trigonal In6P3As2Sb (P3m1), S incorporated on the As sublattice (site 2 of 2), substituted fraction x = 1/6 by PET-OMat-S+D3(BJ) (machine-learned potential) → substitution energy -0.59 eV
zinc-blende AlP (F-43m), S substituting for P, 1 in 16 by PBE+D3 → substitution energy 0.18 eV
Cs2PdI6 (Fm-3m), Ir substituting for Pd, 1 in 4 by MACE-MPA-0 (machine-learned potential) → substitution energy 0.26 eV
trigonal ordered Ba0.5Sr0.5Si2 (P-3m1), In incorporated on the Si sublattice (site 1 of 2), substituted fraction x = 1/16 by DFT (PBE) → substitution energy 0.39 eV
tetragonal LaZnPO (P4/nmm), Bi incorporated on the Zn sublattice, (001) biaxial strain ε∥ = -2.4% (ordered-cell indexing), 1 of 8 sublattice sites by DFT (PBE) → substitution energy 3.94 eV
trigonal GeSi3C3Sn (P3m1), Ga incorporated on the Si sublattice (next to 1 C), substituted fraction x = 1/12 by PET-OMAD-S (machine-learned potential) → substitution energy 0.11 eV
Sb4S3Se3 (Pm), P substituting for S (site 5 of 6), 1 in 12 by PBE+D3(BJ) → substitution energy 1.66 eV
monoclinic ordered Hf0.6Zr0.4N (C2/m), O incorporated on the N sublattice (next to 6 Hf), substituted fraction x = 1/15 by DFT (r2SCAN) (remark: doubtful: it includes the strain energy of another functional's geometry) → substitution energy -0.94 eV